PBEsol run on rutile NiF2 in P42/mnm, +3% biaxial strain in the (001) plane, other dimensions held (remark: doubtful) finished: lowest ω_opt(Γ) (< 0 if imaginary) = 124.3 1/cm
PET-OMAD-S (machine-learned potential) run on Hf2TiN3 in C2/m finished: V/N = 10.7 Å^3/atom
TPSS run on Cs2LiLaCl6 (CLLC) in P4/mmm (remark: doubtful) finished: directional harmonic mean hole mass ⟨1/m_h*⟩⁻¹ = 4.275 mₑ
SevenNet-l3i5 (machine-learned potential) run on RuCo5 in Amm2, +1.5% biaxial strain parallel to (100) finished: E_strained − E_unstrained = 6.132 meV per atom, avg. in-plane stress (+ = tension) = 5.516 GPa
WC run on TiMoAl6 in C2/m finished: electronic DOS in a window of about ±0.2 eV centered on the Fermi energy = 0.256 states/eV per atom
r2SCAN run on ScRuZn2 in Fm-3m finished: crystallographic density D_x = 7.605 g/cm³, mean NN distance = 2.697 Å, a = 6.229 Å, mean Zn-site bond distance (CN = 8) = 2.697 Å
PW91 run on hexagonal Ni2In in P63/mmc finished: formation energy = 0.05 eV/atom
PET-OMat-S (machine-learned potential) run on CuInSe2 (copper indium diselenide) in P-4m2, under uniaxial strain of +3% in the [001] direction, other dimensions fixed finished: E_strained − E_unstrained = 4.795 meV per atom, axial stress under uniaxial loading (tensile positive) = 1.988 GPa
PBE0@PBE run on InGaO3 in Cm, +1% [001] uniaxial strain finished: calculated min. direct gap = 3.571 eV; vs lab value: unstrained InGaO3 (β-Ga2O3 type, C2/m): band gap 3.3 eV (approximate)
PBE run on MgGe2TeO6 in Fm-3m (remark: doubtful) finished: directional harmonic mean hole mass ⟨1/m_h*⟩⁻¹ = 1.319 mₑ
rev-vdW-DF2 run on GeSb2S4 in R3m, +0.75% biaxial strain parallel to (0001) finished: a = 3.892 Å, cell parameter along the c axis = 37.37 Å, crystallographic density D_x = 4.516 g/cm³, mean NN distance = 2.668 Å, minimum distance from Sb to its nearest neighbors = 2.670 Å, maximum first-shell bond length around antimony = 2.921 Å
r2SCAN+D3(BJ) run on TaMo2ReS8 in Pmm2, -1% biaxial strain parallel to (010) finished: E_strained − E_unstrained = 3.377 meV per atom, avg. in-plane stress (+ = tension) = -2.945 GPa
PBE0@PBE run on HfSn2SiO8 in Pm finished: calculated energy band gap = 4.50 eV
PBEsol run on PtFe in Pm-3m (remark: not the ground state) finished: electronic DOS in a window of about ±0.2 eV centered on the Fermi energy = 1.402 states/eV per atom, mean Fermi velocity ⟨v_F⟩ = 3.165 10⁵ m/s, degree of spin polarisation around E_F = -80.99 %, largest local magnetic moment (spin contribution) = 2.941 Bohr magnetons; vs lab value: PtFe (CuAuI type, P4/mmm): ordered moment 2.8 μB (for Fe, 300 K, ordered, moment parallel to c, neutron diffraction)
rSCAN run on ScVSe2Te2 in P-6m2 finished: net spin moment = 0.18 μB/atom
PBE+D3(BJ) run on W2SeTe3 in P3m1, -0.8% biaxial strain in the (0001) plane finished: a = 3.415 Å, cell parameter along the c axis = 13.54 Å, crystallographic density D_x = 10.07 g/cm³, mean NN distance = 2.660 Å, minimum distance from W to its nearest neighbors = 2.554 Å, maximum first-shell bond length around tungsten = 2.720 Å
PBE run on RuZrMo4N6 in P3m1, under uniaxial strain of +2% in the [1-100] direction, other dimensions fixed finished: mean NN distance = 2.160 Å, minimum distance from Ru to its nearest neighbors = 2.070 Å, maximum first-shell bond length around ruthenium = 2.291 Å
r2SCAN run on GeNbCSn in Pmm2 finished: electronic DOS in a window of about ±0.2 eV centered on the Fermi energy = 0.540 states/eV per atom, mean Fermi velocity ⟨v_F⟩ = 4.255 10⁵ m/s
PET-OMAD-S+D3(BJ) (machine-learned potential) run on WMoS2Se2 in Pm, -1% biaxial strain parallel to (001) finished: V/N = 17.3 Å^3/atom
SevenNet-l3i5 (machine-learned potential) run on Cu3Au-type MnNi3, -2.25% (001) biaxial strain, out-of-plane dimension fixed finished: E_strained − E_unstrained = 14.12 meV per atom, avg. in-plane stress (+ = tension) = -9.190 GPa
PBEsol run on RhCo in P-6m2, -1.2% biaxial strain parallel to (10-10) finished: cell parameter along the c axis = 4.088 Å, crystallographic density D_x = 11.10 g/cm³, mean NN distance = 2.541 Å, minimum distance from Rh to its nearest neighbors = 2.541 Å, maximum first-shell bond length around rhodium = 2.629 Å, ε_zz (z normal to the (10-10) plane) = 0.879 %
SevenNet-l3i5 (machine-learned potential) run on Sr2HfMnO6 in P4/mmm, +1.5% [100] uniaxial strain (remark: not the ground state) finished: E_strained − E_unstrained = 2.226 meV per atom, axial stress under uniaxial loading (tensile positive) = 3.573 GPa
PBEsol run on Au2NiSn in Fm-3m finished: calculated energy band gap = 0.00 eV
PBE run on CoAl (cobalt aluminide) in R-3m, AFM, alternating (0001) planes finished: crystallographic density D_x = 5.768 g/cm³, mean NN distance = 2.495 Å; vs lab value: CoAl (Pm-3m): density 6.04 g/cm³